Cu7Ag in Pmmm / DFT (r2SCAN) / minimum Cu–Cu interatomic distance 2.51 Å / minimum Ag–Ag interatomic distance 2.63 Å